First-principles data

| Compound | Symmetry | Case | Method | Result | expt. |
|---|---|---|---|---|---|
| AlB2-type holmium diboride | - | - | GGA-PBE | unit cell dimension a 3.263 Å; c-axis lattice parameter 3.856 Å; ρ 8.712 g/cm³; average nearest-neighbour interatomic distance 2.154 Å; minimum first-shell coordination distance d_min of B 1.884 Å; distance from boron to the furthest atom in its first coordination sphere 1.884 Å | a = 3.281, c = 3.811 Å (hexagonal), density 8.72 g/cm³ (hexagonal) |
| Ga2InBAs4 | Pm | - | GGA-PBEsol | volume 21.5 A^3/atom | - |
| Mn3CuZn4 | Cmmm | +2.4% shear strain between [010] and [001] | PET-OMat-S (machine-learned potential) | elastic strain energy 1.202 meV atom⁻¹; shear stress 1.185 GPa | - |
| Lu₅Cr₂B₂C₅ | Cmmm, no. 65 | - | GGA-PBE | unit cell dimension a 7.846 Å; unit-cell parameter b 14.52 Å; c-axis lattice parameter 3.344 Å | - |